DFT results

compound	space group	system	method	remark	formation energy [eV]
Hf6N2O	P-31m	neutral Hf vacancy, 27-atom cell, from the pure elements	r2SCAN+SOC	doubtful: it includes the strain energy of another functional's geometry	3.55
Al$_2$Co$_8$MoNb	P3m1	neutral vacancy on the aluminum sublattice (next to 3 Al, 12 Co and 1 Nb), 36-atom cell, from the pure elements	DFT-PBEsol	-	2.80
cubic Laves phase Ir$_2$Yb	-	neutral vacancy on the ytterbium sublattice, 24-atom cell, Yb-rich	MACE-MPA-0 (machine-learned potential)	-	3.81
Cu2CdGeS2Te2	Fmm2	neutral Ge-on-Te antisite, 32-atom cell, from the pure elements	r2SCAN+SOC	doubtful: it includes the strain energy of another functional's geometry	1.48
Pd$_3$Rh	Pm-3m	neutral rhodium-on-palladium antisite, 32-atom cell, Rh-rich	r2SCAN+SOC	-	0.21
Ti2PdN	R-3m	neutral Ti-on-Pd antisite, 28-atom cell, from the pure elements	rev-vdW-DF2	doubtful: it includes the strain energy of another functional's geometry	0.71
Ba$_2$PPd$_6$Si	R-3m	neutral silicon-on-palladium antisite, 30-atom cell, from the pure elements	DFT (r2SCAN)	-	1.06
Cr$_4$TaTi	F-43m	neutral titanium-on-chromium antisite, 24-atom cell, from the pure elements	DFT-PBEsol	-	0.33
Mg4AuSn	R-3m	neutral O interstitial, 24-atom cell, from the pure elements	hybrid DFT (HSE06)	doubtful: it includes the strain energy of another functional's geometry	-2.55
KNa$_2$O$_3$PS	Cm	neutral vacancy on the oxygen sublattice (site 2 of 2), 32-atom cell, from the pure elements	hybrid DFT (HSE06)	-	4.75
Ga$_2$MnTa	P4/mmm	neutral gallium-on-manganese antisite, 32-atom cell, from the pure elements	PET-OMat-S (machine-learned potential)	-	-0.06
CuInSe$_8$Ti$_4$	I-4m2	neutral indium-on-titanium antisite, 28-atom cell, from the pure elements	WC	doubtful: it includes the strain energy of another functional's geometry	1.86
SrMg6Au4	P-6m2	neutral O interstitial, 33-atom cell, from the pure elements	MACE-MPA-0 (machine-learned potential)	-	-3.26
AsCaPSrZn	Cmc2$_1$	neutral zinc-on-phosphorus antisite, 30-atom cell, from the pure elements	DFT-PBEsol	-	3.33
SrAsH	R3m	neutral H vacancy, 48-atom cell, from the pure elements	optB86b-vdW	doubtful: it includes the strain energy of another functional's geometry	0.51
ORb$_2$S$_2$Zn$_2$	C2/m	neutral vacancy on the sulfur sublattice, 28-atom cell, from the pure elements	DFT (LDA)	doubtful: it includes the strain energy of another functional's geometry	4.18
In$_4$Mg$_4$Sn	I4/mmm	neutral tin interstitial, 27-atom cell, from the pure elements	hybrid DFT (HSE06)	doubtful: it includes the strain energy of another functional's geometry	2.33
AsCaOSc	Pmma	neutral arsenic-on-calcium antisite, 32-atom cell, from the pure elements	DFT (r2SCAN)	-	5.38
Ca2Cu2AsSb	P-6m2	neutral As vacancy, 24-atom cell, from the pure elements	MACE-MPA-0 (machine-learned potential)	-	3.44
CdMg$_2$O$_8$Zn$_5$	R3m	neutral vacancy on the oxygen sublattice (site 8 of 8), 48-atom cell, from the pure elements	hybrid DFT (HSE06)	doubtful: it includes the strain energy of another functional's geometry	1.81
HfO$_8$SiSn$_2$	Immm	neutral vacancy on the oxygen sublattice (next to 1 Si and 2 Sn), 24-atom cell, from the pure elements	MACE-MPA-0+D3(BJ) (machine-learned potential)	doubtful	4.22
Pb7Se4Te3	Immm	neutral Pb-on-Se antisite (site 2 of 2), 28-atom cell, from the pure elements	hybrid DFT (HSE06)	doubtful: it includes the strain energy of another functional's geometry	3.06
CsMg3CdAs3	Pmm2	neutral As-on-Mg antisite (site 1 of 3), 32-atom cell, from the pure elements	PBEsol+D3	doubtful: it includes the strain energy of another functional's geometry	2.17
AsS$_2$Sc$_4$Si	P2/m	neutral vacancy on the silicon sublattice, 32-atom cell, from the pure elements	DFT-PBEsol	-	1.50
CuRu$_2$Ti$_3$	P4/mmm	neutral titanium-on-ruthenium antisite, 24-atom cell, from the pure elements	DFT (LDA)	doubtful: it includes the strain energy of another functional's geometry	1.66
Al$_5$Co$_2$Ti	I4/mmm	neutral carbon interstitial, 32-atom cell, from the pure elements	DFT (r2SCAN)	-	0.05
Hf4TiCrC4	C2/m	neutral N interstitial, 30-atom cell, from the pure elements	mBEEF	doubtful: it includes the strain energy of another functional's geometry	-3.30
GeO$_8$Si$_2$Sn	P2	neutral vacancy on the silicon sublattice (site 1 of 2), 24-atom cell, from the pure elements	PBEsol+D3	doubtful: it includes the strain energy of another functional's geometry	14.24
Ba$_2$IrLuO$_6$	Fm-3m	neutral lutetium-on-barium antisite, 30-atom cell, from the pure elements	DFT-PBEsol	-	-0.11
AlAsGaSb	P3m1	neutral vacancy on the aluminum sublattice (next to 3 As and 1 Sb), 36-atom cell, from the pure elements	DFT (r2SCAN)	-	3.80
CaZrF6	Cmme	neutral Ca-on-Zr antisite, 32-atom cell, from the pure elements	DFT (r2SCAN)	doubtful: the cell's symmetry or starting geometry may have kept it from a lower structure	9.69
Mo$_2$N$_4$TaW	P-3m1	neutral hydrogen interstitial, 32-atom cell, from the pure elements	hybrid DFT (HSE06)	doubtful: it includes the strain energy of another functional's geometry	1.50